Q: What does r2SCAN+rVV10 give for the band of the symmetric N-H stretch of NH2 bonded to Hf (one mode per cell) at the reacting site after the step O-HfCl3* + NH3 → O-HfCl2(NH2)* + HCl (earlier: HfCl4 binds at O-H and loses Cl as HCl) on α-cristobalite SiO2(101) with a single-silanol density of 4.9 nm⁻² (simulation cell of 1.6 nm²) (remark: such values missed their lab check in r2SCAN+rVV10; the product may have lower forms)?
A: The harmonic vibrational frequency is 3477 cm-1, the anharmonic wavenumber estimated from a Morse potential is 3320 cm-1 and the harmonic wavenumber after deuteration (H → D) is 2514 cm-1.

Task: estimate the HSE06 at r2SCAN's lattice result for the carbon–phosphorus complex (C_Si–P_Si) in 4H-SiC (4H polytype, charge +1, C1 symmetry, local vibrational mode: the highest of 7, mostly of atoms other than the defect's C and P, in a phonon gap) (remark: its lab check passed, but had no case like this).
Answer: harmonic frequency 731 cm-1

Task: estimate the ωB97X-D3(BJ) result for gaseous CoHF⁺ (triplet, cation of: fluorohydridocobalt).
Answer: harmonic frequency ω_1 (of 3 modes, lowest first) 548 cm-1, harmonic frequency ω_2 (of 3 modes, lowest first) 774 cm-1 and harmonic frequency ω_3 (of 3 modes, lowest first) 1572 cm-1

Task: estimate the r2SCAN+rVV10 result for the band of the rock of CH2 bonded to C and N (mixed with the rock of CH3 bonded to C; 3 modes per cell) at the reacting site after the step Si-H* + Hf(NEtMe)4 → Si-Hf(NEtMe)3* + HNEtMe on Si(100)-(2×1)-H phase with all dimers doubly occupied as H–Si–Si–H (simulation cell of 1.2 nm²) (remark: the product may have lower forms).
Answer: intensity-weighted ⟨ν̃_harm⟩ 792 cm-1 and harmonic wavenumber after deuteration (H → D) 587 cm-1

Q: What does PBEsol at r2SCAN's lattice give for the fluorine–nitrogen complex (F_O–N_O) in orthorhombic HfO2 in Pca21 (charge +2, at a 3-fold site of O, C1 symmetry, local vibrational mode: the only one) (remark: its lab check passed, but had no case like this; may lie within the host's longitudinal optical band)?
A: The harmonic frequency is 798 cm-1.

Task: estimate the ωB97X-D3(BJ) result for gaseous MoBr3⁺ (triplet, cation of: molybdenum tribromide).
Answer: harmonic frequency ω_1 (of 6 modes, lowest first) 15 cm-1, harmonic frequency ω_2 (of 6 modes, lowest first) 29 cm-1, harmonic frequency ω_3 (of 6 modes, lowest first) 74 cm-1, harmonic frequency ω_4 (of 6 modes, lowest first) 284 cm-1, harmonic frequency ω_5 (of 6 modes, lowest first) 368 cm-1 and harmonic frequency ω_6 (of 6 modes, lowest first) 390 cm-1

Task: estimate the RPBE at r2SCAN's lattice result for the silicon–titanium complex (Si_N–Ti_Si) in beta-Si3N4 (charge +3, Cs symmetry, local vibrational mode: the 2nd highest of 4, mostly of atoms other than the defect's Si, in a phonon gap) (remark: its lab check passed, but had no case like this).
Answer: harmonic frequency 823 cm-1

Task: estimate the RPBE at r2SCAN's lattice result for the boron–hydrogen complex (B_Ge–H_i) in zinc-blende SiGe (an ordered alloy, charge 0, C3v symmetry, local vibrational mode: the 3rd highest of 6).
Answer: harmonic wavenumber for a supercell of 64 lattice sites with single-k-point sampling 560 cm-1

Task: estimate the ωB97X-D3(BJ) result for gaseous SbHBr2⁻ (doublet, anion of: dibromohydridoantimony).
Answer: harmonic frequency ω_1 (of 6 modes, lowest first) 47 cm-1, harmonic frequency ω_2 (of 6 modes, lowest first) 74 cm-1, harmonic frequency ω_3 (of 6 modes, lowest first) 154 cm-1, harmonic frequency ω_4 (of 6 modes, lowest first) 158 cm-1, harmonic frequency ω_5 (of 6 modes, lowest first) 726 cm-1 and harmonic frequency ω_6 (of 6 modes, lowest first) 2013 cm-1

Q: What does HSE06 give for hydrogen in an interstitial position (H_i) in molybdenite (MoS2) in P63/mmc (2H polytype, at the measured lattice, charge -1, Cs symmetry, local vibrational mode: the 2nd highest of 3, a bend or wag of H across its bond to S)?
A: The harmonic frequency is 826 cm-1.

Q: What does ωB97X-D3(BJ) give for gaseous SnOBr⁺ (singlet, rearranged, cation of: bromooxotin)?
A: The harmonic frequency ω_1 (of 3 modes, lowest first) is 156 cm-1, the harmonic frequency ω_2 (of 3 modes, lowest first) is 601 cm-1 and the harmonic frequency ω_3 (of 3 modes, lowest first) is 654 cm-1.

Task: estimate the ωB97X-D3(BJ) result for gaseous SbCl2Br⁺ (doublet, cation of: bromodichloroantimony).
Answer: harmonic frequency ω_1 (of 6 modes, lowest first) 93 cm-1, harmonic frequency ω_2 (of 6 modes, lowest first) 110 cm-1, harmonic frequency ω_3 (of 6 modes, lowest first) 128 cm-1, harmonic frequency ω_4 (of 6 modes, lowest first) 289 cm-1, harmonic frequency ω_5 (of 6 modes, lowest first) 424 cm-1 and harmonic frequency ω_6 (of 6 modes, lowest first) 436 cm-1

Task: estimate the r²SCAN result for the nitrogen–vacancy complex (N_O–Vac_In) in bixbyite In2O3 in Ia-3 (charge +2, C1 symmetry, local vibrational mode: the 3rd highest of 3 found about its light atoms) (remark: its lab check passed, but had no case like this; the defect has a further local mode, which wasn't calculated).
Answer: harmonic frequency 817 cm-1 and ν̃_harm (¹⁴N → ¹⁵N at the defect's N) 812 cm-1

Task: estimate the PBEsol at r2SCAN's lattice result for hydrogen in an interstitial position (H_i) in monoclinic ZnGaInO4 in P2/m (Ga and Zn ordered in rows, charge +1, C1 but nearly Cs symmetry, local vibrational mode: the highest of 3, mainly a stretch of O-H).
Answer: harmonic frequency 3427 cm-1

Q: What does ωB97X-D3(BJ) give for gaseous FeF3⁺ (quintet, cation of: iron trifluoride)?
A: The harmonic frequency ω_1 (of 6 modes, lowest first) is 146 cm-1, the harmonic frequency ω_2 (of 6 modes, lowest first) is 206 cm-1, the harmonic frequency ω_3 (of 6 modes, lowest first) is 214 cm-1, the harmonic frequency ω_4 (of 6 modes, lowest first) is 760 cm-1, the harmonic frequency ω_5 (of 6 modes, lowest first) is 857 cm-1 and the harmonic frequency ω_6 (of 6 modes, lowest first) is 931 cm-1.

Task: estimate the rev-vdW-DF2 result for the band of the antisymmetric Ti-N stretch of NH bonded to three Ti (mixed with the skeletal bend at NH bonded to three Ti; 6 modes per cell) on TiN(111), with a full layer of NH in the places of the next N (simulation cell of 0.9 nm²) (remark: such values missed their lab check in r2SCAN+rVV10; an idealized termination; less sure, as it couples to atoms that were held).
Answer: intensity-weighted ⟨ν̃_harm⟩ 391 cm-1

Q: What does PBEsol give for the band of the symmetric N-H stretch of hydrogen-bonded NH2 bonded to Al (one mode per cell) at the reacting site after the step N-H* + Hf(NMe2)4 → N-Hf(NMe2)3* + HNMe2 on AlN(10-10), with one NH2 on each top Al and one H on each top N (0.9 nm² cell) (remark: the product may have lower forms)?
A: The harmonic vibrational frequency is 3292 cm-1.

Q: What does r²SCAN give for the zinc–hydrogen complex (Zn_Al–H_i) in corundum (Al2O3) (charge 0, C1 symmetry, local vibrational mode: the 3rd highest of 3, a bend or wag of H across its bond to O)?
A: The harmonic frequency is 1030 cm-1 and the harmonic vibrational frequency with ¹⁸O substituted for ¹⁶O at an O site 0.99 Å from the defect H atom is 1026 cm-1.

Q: What does ωB97X-D3(BJ) give for gaseous RhOF2⁺ (singlet, cation of: difluorooxorhodium) (remark: a ground state's spin is unsure)?
A: The harmonic frequency ω_1 (of 6 modes, lowest first) is 129 cm-1, the harmonic frequency ω_2 (of 6 modes, lowest first) is 198 cm-1, the harmonic frequency ω_3 (of 6 modes, lowest first) is 215 cm-1, the harmonic frequency ω_4 (of 6 modes, lowest first) is 713 cm-1, the harmonic frequency ω_5 (of 6 modes, lowest first) is 763 cm-1 and the harmonic frequency ω_6 (of 6 modes, lowest first) is 1197 cm-1.

Q: What does RPBE at r2SCAN's lattice give for the tin–hydrogen complex (Sn_Ga–H_i) in cubic GaAs (charge 0, C3v symmetry, local vibrational mode: the 2nd highest of 2, a bend or wag of H across its bond to Sn, 2-fold degenerate)?
A: The harmonic wavenumber for a supercell of 64 lattice sites with single-k-point sampling is 709 cm-1.

Q: What does PBEsol give for the band of the rock of CH3 bonded to Si (mixed with the antisymmetric Si-C stretch of CH3 bonded to Si; the 3rd highest in wavenumber of 3 such; 3 modes per cell) at the reacting site after the step O-H* + SiMe3(NMe2) → O-SiMe3* + HNMe2 on Ge(100)-(2×1), with one OH and one H on each dimer, and every OH on the same side of the row (1.3 nm² cell) (remark: the product may have lower forms)?
A: The intensity-weighted ⟨ν̃_harm⟩ is 662 cm-1.

Q: What does r2SCAN+rVV10 give for the band of the Si-H stretch of SiH bonded to Ge and two Si (one mode per cell) at the reacting site after the step SiH2Cl2(g) → SiHCl2* + H* (at the two atoms of one dimer (bare Si and bare Si)) on clean Si0.75Ge0.25(001)-2×1 (2.4 nm² cell) (remark: the product may have lower forms)?
A: The harmonic vibrational frequency is 2162 cm-1, the anharmonic wavenumber estimated from a Morse potential is 2082 cm-1 and the harmonic wavenumber after deuteration (H → D) is 1555 cm-1.